compound; case; theory; remark; result
SiO2 (amorphous, free surface OH: 1.4 nm⁻²); etch step (*O)3Si(OH) + HCl(g) → (*O)3SiCl + H2O(g) (HCl replacing OH), reaction site: Si, initial bonds to O: 1.62, 1.63, 1.65 and 1.66 Å, bond broken: 1.62 Å, cell area: 1.45 nm²; transition-state theory on r²SCAN+rVV10; "this method missed its lab check on barriers; one patch of a glass that a learned potential made; one site of one small amorphous model; the surface is metastable, as it has a lower form"; "log₁₀[r(1 Torr, 25 °C)/s⁻¹] for reaction from the gas phase (r per free site) -10.3; log₁₀[r(1 Torr, 250 °C)/s⁻¹] for reaction from the gas phase (r per free site) -4.9; log₁₀[r(1 Torr, 600 °C)/s⁻¹] for reaction from the gas phase (r per free site) -1.9; log10(k/s⁻¹) for barrier crossing from the adsorbed state at 25 °C -6.8; log10(k/s⁻¹) for barrier crossing from the adsorbed state at 250 °C 1.1; log10(k/s⁻¹) for barrier crossing from the adsorbed state at 600 °C 5.2"
Si(100)-(2×1), with one H on each dimer atom; reaction Si-H* + TaCl5 → Si-TaCl4* + HCl (ligand exchange on a hydrogen-ended surface), 1.18 nm² cell; transition-state theory on HSE06-D3(BJ)//r²SCAN+rVV10 with a ωB97M-V cluster correction; not checked against measurements; "log10 of the pseudo-first-order rate constant (s⁻¹) for reaction of a free site with the gas at 1 Torr and 100 °C -6.0; log10 of the pseudo-first-order rate constant (s⁻¹) for reaction of a free site with the gas at 1 Torr and 200 °C -4.5; log10 of the pseudo-first-order rate constant (s⁻¹) for reaction of a free site with the gas at 1 Torr and 300 °C -3.5; log10 of the pseudo-first-order rate constant (s⁻¹) for reaction of a free site with the gas at 1 Torr and 400 °C -2.8; log10(k/s⁻¹) from the adsorbed state at 100 °C -5.7; log10(k/s⁻¹) from the adsorbed state at 200 °C -1.8"
(0001) surface of β-Si3N4 covered by 6.0 NH2 and 6.0 NH per nm²; "reaction N-AlEt2* + NH3 → N-AlEt(NH2)* + C2H6 (co-reactant's ligand exchange; following N-H* + AlEt3 → N-AlEt2* + C2H6; the grafted Al is bonded to one N and two NH2 of the surface), in-plane supercell area 1.50 nm²"; transition-state theory on r²SCAN+rVV10; "this method missed its lab check on barriers; a higher saddle may lie on the way; a lower path may exist"; "log10 of the gas-surface reaction rate in s⁻¹ per free site at a reactant gas pressure of 1 Torr and 100 °C -16.2; log10 of the gas-surface reaction rate in s⁻¹ per free site at a reactant gas pressure of 1 Torr and 200 °C -12.3; log10 of the gas-surface reaction rate in s⁻¹ per free site at a reactant gas pressure of 1 Torr and 300 °C -9.8; log10 of the gas-surface reaction rate in s⁻¹ per free site at a reactant gas pressure of 1 Torr and 400 °C -7.9; log10(k/s⁻¹) from the adsorbed state at 100 °C -10.4; log10(k/s⁻¹) from the adsorbed state at 200 °C -5.7"
Si0.5Ge0.5(100)-(2×1), with one H on each dimer atom; "etch step (*Si)2Si(OH)2 + H2O(g) → (*Si)Si(OH)3 + *SiH (H2O breaking the Si-Si back bond; once the site has reacted with 1 H2O), at the Si that starts bonded to O at 1.64, O at 1.65, Si at 2.36 and Si at 2.36 Å, whose 2.36 Å bond breaks, 1.22 nm² cell"; transition-state theory on HSE06-D3(BJ)//r²SCAN+rVV10 with a CCSD(T) cluster correction; "r2SCAN+rVV10 missed its lab check on barriers; one random arrangement of the alloy"; "log₁₀[r(1 Torr, 25 °C)/s⁻¹] for reaction from the gas phase (r per free site) -15.3; log₁₀[r(1 Torr, 250 °C)/s⁻¹] for reaction from the gas phase (r per free site) -8.1; log₁₀[r(1 Torr, 600 °C)/s⁻¹] for reaction from the gas phase (r per free site) -4.2; log10(k/s⁻¹) for barrier crossing from the adsorbed state at 25 °C -12.1; log10(k/s⁻¹) for barrier crossing from the adsorbed state at 250 °C -1.9; log10(k/s⁻¹) for barrier crossing from the adsorbed state at 600 °C 3.4"
mono-Cl-terminated Ge(100)-(2×1) (one Cl bonded to each dimer atom); "etch step (*Ge)2GeCl2 + Cl2(g) → (*Ge)GeCl3 + *GeCl (Cl2 breaking the Ge-Ge back bond; once the site has reacted with 1 Cl2), 1.28 nm² slab cell"; transition-state theory on rev-vdW-DF2//r²SCAN+rVV10; "r2SCAN+rVV10 missed its lab check on barriers; a lower path may exist; includes the strain of a crowded layer"; "log10 of the rate of passing over the activation barrier in s⁻¹ per available site, gas reactant at 1 Torr, 25 °C -0.8; log10 of the rate of passing over the activation barrier in s⁻¹ per available site, gas reactant at 1 Torr, 250 °C 0.5; log10 of the rate of passing over the activation barrier in s⁻¹ per available site, gas reactant at 1 Torr, 600 °C 1.3; log10(k/s⁻¹) from the adsorbed state at 25 °C 6.1; log10(k/s⁻¹) from the adsorbed state at 250 °C 8.4"